{"compound": "orthorhombic WSrO4(1 1 0) surface", "space_group": "Cmc21, orthorhombic", "system": "t_film = 3.7 Å", "method": "BEEF-vdW", "remark": "doubtful: it includes the strain energy of another functional's geometry", "E_surf [J m-2]": 0.33}
{"compound": "TiMn2Pt3", "space_group": "Cmmm", "system": "(010) surface, 11.8 Å film", "method": "LDA", "remark": "not the ground state", "electronic density of states near the Fermi level (within about 0.2 eV) [states/eV per atom]": 0.779, "spin polarization near EF [%]": -34.31, "largest local spin magnetic moment μ_spin [Bohr magnetons]": 4.253}
{"compound": "tetragonal Al4CuTi5", "space_group": "P4/mmm, tetragonal", "system": "neutral antisite Cu on the Ti sublattice (Cu_Ti) (site 2 of 3), 40-atom simulation cell", "method": "r²SCAN+rVV10", "electronic density of states near the Fermi level (within about 0.4 eV) [states/eV per atom]": 0.795}
{"compound": "trigonal Sn4ZrS4Se6", "space_group": "P3m1, trigonal", "system": "neutral antisite Zr on the Sn sublattice (Zr_Sn) (site 3 of 4), 45-site supercell, all Δμ = 0 relative to the elemental phases", "method": "LDA", "remark": "doubtful: it includes the strain energy of another functional's geometry", "defect formation enthalpy ΔHf [eV]": -2.21}
{"compound": "Mn3CoAl4", "space_group": "P4/mmm", "method": "MVS", "remark": "doubtful", "electronic density of states near the Fermi level (within about 0.4 eV) [states/eV per atom]": 0.553, "spin polarization near EF [%]": -23.40, "largest local spin magnetic moment μ_spin [Bohr magnetons]": 3.165}
{"compound": "tetragonal In3SbSe2", "space_group": "I4/mmm, tetragonal", "system": "neutral Sb vacancy defect (v_Sb), 30-site supercell, all Δμ = 0 relative to the elemental phases", "method": "PET-OMAD-S (machine-learned potential)", "defect formation enthalpy ΔHf [eV]": 0.92}
{"compound": "Mo2C", "space_group": "P-31m", "system": "Re substituting for Mo, 1 in 18", "method": "PBEsol", "electronic density of states near the Fermi level (within about 0.4 eV) [states/eV per atom]": 0.650}
{"compound": "Ba2Sc2Au2Te5Se", "space_group": "Pm", "method": "HSE06", "mean Te–neighbor distance (3 nearest neighbors) [Å]": 2.904, "mean Se–neighbor distance (3 nearest neighbors) [Å]": 2.751}
{"compound": "wurtzite-stannite HgCu2SiS4", "system": "Au dopant on a Hg site (Au_Hg), 1/4 substitution", "method": "r2SCAN", "substitution energy [eV]": 0.70}
{"compound": "Zr2Ni2Ag", "space_group": "P4/mbm", "method": "r2SCAN", "ΔHf [eV per atom]": -0.37}
{"compound": "TaMn2Si", "space_group": "Fm-3m", "system": "(110) surface, 4.1 Å film", "method": "HSE06", "electronic density of states near the Fermi level (within about 0.2 eV) [states/eV per atom]": 0.248, "spin polarization near EF [%]": -29.15, "largest local spin magnetic moment μ_spin [Bohr magnetons]": 3.275}
{"compound": "monoclinic FeBaN3(0 1 0) surface", "space_group": "C2/m, monoclinic", "system": "t_film = 8.9 Å", "method": "r2SCAN", "electronic density of states near the Fermi level (within about 0.2 eV) [states/eV per atom]": 0.121, "spin polarization near EF [%]": 63.56, "largest local spin magnetic moment μ_spin [Bohr magnetons]": 1.735}
{"compound": "tetragonal InAu2Pd", "space_group": "I-4m2, tetragonal", "system": "neutral Au vacancy defect (v_Au) (site 2 of 2), 32-site supercell, all Δμ = 0 relative to the elemental phases", "method": "SCAN+rVV10", "remark": "doubtful: it includes the strain energy of another functional's geometry", "defect formation enthalpy ΔHf [eV]": 0.57}
{"compound": "orthorhombic Fe4Cr2Mg2B7C", "space_group": "Fmm2, orthorhombic", "system": "pair arrangement: intermediate", "method": "r2SCAN", "remark": "doubtful: it includes the strain energy of another functional's geometry", "defect pairing energy (negative when pairing is favourable) [eV]": 0.250}
{"compound": "rhombohedral Zn2CuBa", "space_group": "R3m, rhombohedral", "method": "PET-OMat-S (machine-learned potential)", "ΔHf [eV per atom]": -0.17}
{"compound": "tetragonal Al4CuMo(1 0 1) surface", "space_group": "P4/mmm, tetragonal", "system": "t_film = 6.7 Å", "method": "r2SCAN", "remark": "doubtful: the cells may differ in a second way, such as a distortion that only some of them made, so their differences needn't come from the stated change", "electronic density of states near the Fermi level (within about 0.2 eV) [states/eV per atom]": 0.513}
{"compound": "monoclinic Ni5Pt2", "space_group": "C2/m, monoclinic", "method": "PBEsol", "atomic volume [Å³ per atom]": 11.8}
{"compound": "rhombohedral BiIn5Au6", "space_group": "R32, rhombohedral", "method": "HSEsol", "atomic volume [Å³ per atom]": 22.2}
{"compound": "tetragonal Sc5As4S(1 1 0) surface", "space_group": "I4/m, tetragonal", "system": "t_film = 12.0 Å", "method": "r²SCAN+SOC", "remark": "doubtful: it includes the strain energy of another functional's geometry", "E_surf [J m-2]": 1.20}
{"compound": "monoclinic Y2SiMoO8", "space_group": "C2, monoclinic", "system": "neutral antisite Mo on the Y sublattice (Mo_Y) (site 1 of 2), 24-atom simulation cell", "method": "HSE06", "calculated maximum gap around the Fermi energy [eV]": 1.538, "calculated energy of the lowest unoccupied state relative to the highest occupied state [eV]": 1.213, "net spin magnetic moment per cell [Bohr magnetons]": 3, "largest local spin magnetic moment μ_spin [Bohr magnetons]": 2.427}
{"compound": "Fe4GaSn2Ge", "space_group": "I4mm", "method": "MACE-MPA-0 (machine-learned potential)", "ΔHf [eV per atom]": 0.18}
{"compound": "orthorhombic Co3Mn2Ta", "space_group": "Cmmm, orthorhombic", "method": "PBEsol", "ΔHf [eV per atom]": -0.07}
{"compound": "orthorhombic Al6RhIr5", "space_group": "Cmmm, orthorhombic", "method": "r2SCAN", "ΔHf [eV per atom]": -1.06}
{"compound": "trigonal CoRu", "space_group": "P3m1, trigonal", "method": "PBEsol+SOC", "electronic density of states near the Fermi level (within about 0.4 eV) [states/eV per atom]": 1.165, "largest local spin magnetic moment μ_spin [Bohr magnetons]": 1.493, "largest absolute orbital contribution to an atom's magnetic moment [Bohr magnetons]": 0.080}